Calculated properties

Task: estimate the r2SCAN-L result for TiRhAgAl (I-4m2).
Answer: cell volume per atom 15.4 Å3/atom

Task: estimate the r2SCAN meta-GGA result for PbPo (F4̄3m).
Answer: formation enthalpy -0.14 eV atom⁻¹

Q: What does r2SCAN meta-GGA give for HfSiSe (P4/nmm) ((100)-plane biaxial strain: +2%)?
A: The average of the two in-plane principal stresses (tension taken as positive) is 3.308 GPa.

Q: What does r2SCAN+D3(BJ) give for Al4Se3S (P3m1)?
A: The calculated smallest direct gap is 2.743 eV.